First-principles data

With HSE06 hybrid DFT, we obtain for GaBP2 (P-4m2) (at 4 GPa) a theoretical energy gap of 1.0 eV.
With GGA-PBEsol, we obtain for Pb2Zn3S3Te2 (R3m, #160) a theoretical energy gap of 0.0 eV.
Calculations on Na2HgSe2 (I4/mmm, #139) (biaxial ε∥ = +1.6%, (001) plane) with GLLB-SC yield a theoretical energy gap of 2.7 eV.
With r2SCAN meta-GGA, we obtain for CGe3Si (Imm2, #44) a theoretical energy gap of 0.0 eV.
Calculations on TaIrGa5 (P4/mmm, #123) (at the lattice parameters of ZrIrGa5) with GGA-PBEsol yield a theoretical energy gap of 0.0 eV.
Calculations on TiIrAgCu (F-43m, #216) (at the lattice parameters of TiIrPdCu) with HSE06 hybrid DFT yield a theoretical energy gap of 0.0 eV.
Calculations on InSiTe3 (P-31m, #162) (uniaxial ε_[1-100] = -2.4%, ε⊥ = 0) with DD-r2SCANH yield a theoretical energy gap of 1.1 eV.
With WC, we obtain for Ti6PtAu (Pm-3, #200) (at the lattice parameters of Ti6PtIn) a theoretical energy gap of 0.0 eV.